Computed values

α-cristobalite SiO2(101) with 4.9 single silanols per nm², C atom (in C10H18HfNO; bonded to H, O and 2 C) of the adsorbed product of the step O-Hf(C5H5)(NMe2)2* + iPrOH → O-Hf(C5H5)(NMe2)(OiPr)* + HNMe2 (earlier: HfCp(NMe2)3 binds at O-H and loses NMe2 as HNMe2), coverage 0.61 per nm² by r²SCAN+rVV10 (remark: the product may have lower forms) → internuclear distance of the carbon-hydrogen bond 1.10 Å, internuclear distance of the carbon-oxygen bond 1.43 Å, C–C bond length 1.52 Å, height above the topmost non-hydrogen atom of the adsorbate-free surface 2.2 Å